First-principles data

| crystal | symmetry | system | theory | remark | result | measured |
|---|---|---|---|---|---|---|
| PbFCl-type lanthanum sulfofluoride | - | - | HSE | - | computed band gap Eg 2.42 eV | optical gap = 3.0 eV (tetragonal, PbFCl type, diffuse reflectance) |
| TlSbTeO6 | P312 | +2% biaxial strain parallel to (0001), zero out-of-plane strain | r²SCAN | - | elastic strain energy 10.87 meV/atom; mean biaxial stress (tension positive) 5.025 GPa | - |
| Ta3W2V | P4/mmm | - | PET-OMat-S (machine-learned potential) | - | cell volume per atom 16.7 Å³ per atom | - |
| ordered YIn1.5Ga1.5N4 | P3m1 | - | PET-OMat-S (machine-learned potential) | - | minimum optical phonon frequency ω_min at the Γ point (imaginary modes negative) 33.50 1/cm | - |
| ordered InP0.6Sb0.4 | I-4m2 | - | mTASK | - | electron effective mass m* 0.06 m_e | - |
| Ga4AlN3As2 | Imm2 | - | GGA-PBEsol | without LO-TO splitting | highest-frequency Γ mode without LO–TO splitting 675 1/cm | - |
| BaCa2Si6 | R-3 | - | PET-OMAD-S (machine-learned potential) | - | cell volume per atom 22.2 Å³ per atom | - |
| MoRu2Cu | I4/mmm | - | GGA-PBEsol | - | ρ 11.18 g/cm³; mean NN distance 2.639 Å; cell length a 3.867 Å; c 7.182 Å; mean Ru-site bond distance (CN = 12) 2.671 Å | - |